DFT results

r2SCAN+rVV10 predicts that a free-standing rock-salt (Fm-3m) MgO(210) slab with 16 cation layers (2×1 cell, with 2 H2O taken up on each face per 39 Å² cell) (remark: not checked against measurements) has an energy relative to the bulk rock salt (Fm-3m) phase and free H2O at 0 K of 51.3 meV per cation.